Computed values

compound & space group & system & functional & remark & result \\
\hline
zinc-blende GaP & F-43m & Cd on Ga's site next to Zn on Ga's site, in its lowest form at each charge & r2SCAN & not checked against measurements & lowest principal value of the force dipole tensor at defect charge q = -1, Fermi level at the top of the valence band (positive when it dilates the crystal) -0.4 eV; middle eigenvalue of the elastic dipole tensor, charge state -1, EF at the valence band maximum (positive for lattice expansion) 6.2 eV; P_max(q = -1, EF = E_VBM), largest eigenvalue of the elastic dipole tensor (positive = expansion) 6.9 eV \\
monoclinic ZrO2 & - & tantalum-scandium pair (TaZr–ScZr), charge -1, spin 1/2, about C1 symmetry, nucleus: O with 1 Ta at 2.02 Å and 2 Zr at 2.09 to 2.15 Å, 2.02 Å from the atom with the most spin & HSE06 & - & principal component of A(¹⁷O) with the smallest absolute value -1.09 MHz; ¹⁷O principal hyperfine coupling constant (middle by magnitude) 5.96 MHz; largest-magnitude principal value of the ¹⁷O hyperfine tensor 8.13 MHz; core-polarization contribution to the ¹⁷O isotropic hyperfine coupling constant 0.03 MHz \\
Ge(100)-p(2×2) (clean, buckled dimers) & - & surface Ge atom (bonded to 3 Ge, and to Cl of the adsorbate; 0.6 Å below the adsorbate-free surface's top heavy atom) beside intact adsorbed AlCl3, coverage = 0.78/nm2 & PBEsol ΔSCF on r2SCAN+rVV10 geometries & its lab check passed, but had no case like this; a 3p hole stands in for the 3d one & Ge 3d5/2 BE (vs. E_vac of the adsorbate-free surface, one-point calibration to experiment) 34.16 eV; binding energy offset of the germanium 3d5/2 photoemission peak from the substrate's own peak 0.34 eV \\
gas-phase protonolysis CrO2Cl2 + (CH3)2NNH2 → CrO2(CH3N(CH3)NH)Cl + HCl & - & - & transition-state theory with Eckart tunneling on ωB97M-V//ωB97X-D3(BJ) & this method missed its lab check on rates; part of the path wasn't followed, so the barrier may be higher & log₁₀ of the second-order rate constant (cm³ molecule⁻¹ s⁻¹) in the infinite-pressure limit at 100 °C -19.6; log₁₀ of the second-order rate constant (cm³ molecule⁻¹ s⁻¹) in the infinite-pressure limit at 200 °C -18.8; log₁₀ of the second-order rate constant (cm³ molecule⁻¹ s⁻¹) in the infinite-pressure limit at 300 °C -18.2; log₁₀ of the second-order rate constant (cm³ molecule⁻¹ s⁻¹) in the infinite-pressure limit at 400 °C -17.8 \\